Compound & Symmetry & Case & Theory & Remark & Result \\
\hline
CuAg5Sn2 & Pm & -1% uniaxial strain along [001] & r²SCAN & - & longest distance from Ag to its first shell of neighbours 3.054 Å \\
Sc3RhCo2 & I4/mmm & I4/mmm order with 67% unlike pairs & GGA-PBEsol & - & density 6.490 g/cm³; mean distance to the nearest neighbour 2.693 Å; lattice constant a 4.411 Å; lattice constant c 18.70 Å \\
VAg3 & I4/mmm & - & GGA-PBEsol & not the ground state & energy of formation 0.35 eV/atom \\
V2TaGe6 & C222 & on the lattice of Hf2TaGe6 & PBEsol+DMFT & - & calculated band gap 0.00 eV \\